formula; space group; case; method; result
ordered GaSe₀.₅S₀.₅; P6̄m2; P6̄m2 configuration, 33% heteroatomic pairs; HSE06@PBE; calculated energy gap 1.76 eV
ordered ZnS₀.₅Se₀.₅; P3m1; ε_biax = +2.25% in the (0001) plane, all other strains zero; PBEsol+D3; m_h* (harmonic average over directions) 0.328 m₀
Al₆N₅P; Cm; -; MACE-MPA-0 (machine-learned potential); cell volume per atom 12.1 Å³/atom
ordered Mg₀.₅Hg₀.₅S; P4/mmm; -; PBEsol; "D(E) averaged from about 0.2 eV below to about 0.2 eV above E_F 0.221 states/eV per atom; average band velocity magnitude at E_F 5.734 10⁵ m/s; polycrystalline shear modulus in the Voigt-Reuss-Hill approximation 31.30 GPa; VRH-averaged elastic modulus E 83.24 GPa; single-crystal elastic constant C11 128.8 GPa; single-crystal elastic constant C12 54.10 GPa"